Simulation summary

Formula, Symmetry, Case, Functional, Remark, Result
α-quartz SiO2, P3221, "Si-site vacancy complexed with interstitial H, charge +1, spin 1, about C1 symmetry, nucleus: O with 2 Si at 1.69 to 1.70 Å, part of the defect, 2.87 Å from the atom with the most spin", DFT-HSE06, -, "Fermi contact hyperfine coupling a_iso of ¹⁷O 1.27 MHz; axial component of the ¹⁷O hyperfine tensor, (A∥ − A_iso)/2 -0.24 MHz; quadrupolar coupling constant χ of oxygen-17 -7.65 MHz; quadrupole asymmetry parameter 0.12; local spin population from Voronoi analysis 0.001 electrons"
monoclinic HfO2, P21/c, "Si on Hf's site next to interstitial H, charge 0, spin 1/2, about C1 symmetry, nucleus: O with 3 Hf at 2.10 to 2.18 Å, 2.55 Å from the atom with the most spin", DFT-HSE06, this charge is never the stable one, "Fermi contact hyperfine coupling a_iso of ¹⁷O -24.1 MHz; axial component of the ¹⁷O hyperfine tensor, (A∥ − A_iso)/2 -5.09 MHz; quadrupolar coupling constant χ of oxygen-17 0.97 MHz; quadrupole asymmetry parameter 0.63; local spin population from Voronoi analysis 0.039 electrons; s-orbital spin population in the atom's PAW sphere 0.003 electrons"